DFT results

## NbW5Mo4 (P4/mmm), (1 1 0) facet, 4.5 Å thick film
r2SCAN results
work function φ: 4.57 eV

## WRu3CoSi5 (P4mm), (110) surface, 6.2 Å film
r2SCAN results
remark: doubtful: the k-mesh, or the interpolation on it, may be too coarse
work function φ: 4.85 eV

## VTeSe4 (C2/m), 2D slab, 1 layer thick
r2SCAN+SOC results
work function φ: 5.65 eV

## RhAg8 (I4/mmm), (0 0 1) facet, 8.1 Å thick film
HSE06 results
work function φ: 4.28 eV

## Ag7Cu3 (Amm2), (0 1 0) facet, 4.0 Å thick film
r2SCAN results
work function φ: 4.47 eV

## Sc3Co2Pd (P4/mmm), (1 1 0) facet, 4.4 Å thick film
r2SCAN+rVV10 results
work function φ: 3.62 eV

## Pd2Se3 (Pbcn), (0 1 0) facet, 9.8 Å thick film
PBEsol results
work function φ: 5.38 eV

## L12 VRh3, (1 1 1) facet, 6.5 Å thick film
r2SCAN results
work function φ: 5.12 eV

## Mg2Ir3Sb (P-3m1), (10-10) facet, 7.7 Å thick film
HISS results
work function φ: 4.25 eV

## Zr2FeIn (P4/mmm), (1 1 0) facet, 11.1 Å thick film
r2SCAN results
remark: doubtful
work function φ: 4.09 eV

## Sr2PdGa3 (P-6m2), (11-20) facet, 6.5 Å thick film
HSE06 results
remark: doubtful
work function φ: 3.47 eV

## Ta3WMo2, (100) film, about 9 Å thick (on the ordered crystal's own axes), with Cr for the outermost Mo
HSE06 results
work function φ: 4.76 eV

## Cu3GeO4 (Pmn21), (110) surface, 8.3 Å film
LDA results
remark: doubtful
work function φ: 5.99 eV

## Mn3Au4 (I4/mmm), (110) surface, 4.7 Å film
PBEsol results
remark: not the ground state
work function φ: 4.70 eV

## Au2SnSb (R3m), (11-20) facet, 6.2 Å thick film
MS-B86bl results
work function φ: 4.40 eV

## YCoRuGe2 (I-4m2), (100) surface, 10.1 Å film
rev-vdW-DF2 results
work function φ: 4.60 eV

## ScAsS (P4/nmm), (100) surface, 5.5 Å film
LDA results
work function φ: 5.13 eV

## TiCoPtGa (I-4m2), (1 0 0) facet, 9.6 Å thick film
LDA results
work function φ: 4.52 eV

## Y3Cu4Si2 (C2/m), (0 0 1) facet, 23.0 Å thick film
r2SCAN+SOC results
remark: doubtful: the cells may differ in a second way, such as a distortion that only some of them made, so their differences needn't come from the stated change
work function φ: 3.04 eV

## V9Mo2 (C2/m), (1 1 0) facet, 11.9 Å thick film
PBEsol results
work function φ: 4.16 eV

## Hf6In5Sb (Cmmm), (0 1 0) facet, 6.6 Å thick film
r2SCAN results
work function φ: 4.04 eV

## Ti2ZnN (Cmcm), (0 0 1) facet, 4.1 Å thick film
MS-B86bl results
work function φ: 3.50 eV

## Sc2CrC2 (C2/m), (0 0 1) facet, 5.5 Å thick film
HSE03 results
work function φ: 3.01 eV

## Sc4Rh2AuCu (R-3m), (10-10) facet, 4.0 Å thick film
SOGGA results
work function φ: 3.14 eV

## Fe5Zn (Cmmm), (0 1 0) facet, 17.8 Å thick film
r2SCAN results
work function φ: 4.76 eV

## Y6Ru5Ag, slab cut parallel to the (001) plane, t_film ≈ 7 Å, surface ∥ parent {110}_cubic, outermost Ru → Os
HISS results
work function φ: 3.87 eV

## MnSb2O6 (P-31m), (11-20) facet, 5.2 Å thick film
PBEsol results
remark: doubtful
work function φ: 5.80 eV

## Ag2SbF8 (C2/m), (1 0 0) facet, 10.0 Å thick film
PBEsol+D3(BJ) results
work function φ: 6.93 eV

## Sc3Ir2Ni (P4/mmm), (1 0 1) facet, 12.0 Å thick film
WC results
work function φ: 3.35 eV

## tetragonal PdF2, (0 0 1) facet, 5.2 Å thick film
WC results
work function φ: 5.63 eV

## Hf3Pd2In3 (P-62m), (10-10) facet, 6.4 Å thick film
AM05 results
work function φ: 3.76 eV

## MgCu2In (P63/mmc), (11-20) facet, 10.9 Å thick film
r2SCAN results
work function φ: 4.51 eV